β-Si3N4(0001) with 6.0 Si-H and 6.0 NH per nm², surface N atom (bonded to 2 Si, and to O of the adsorbate; 0.3 Å above the adsorbate-free surface's top heavy atom) beside reacted O3 (split into OH (with H from the slab, on Si), O (on Si) and O (on N)), coverage 0.67 per nm² by r2SCAN+rVV10 (remark: other products may be lower) => d_min(N–Si) 1.80 Å, largest bond length d(N–Si) 1.81 Å, bond length between surface N and adsorbate O 1.27 Å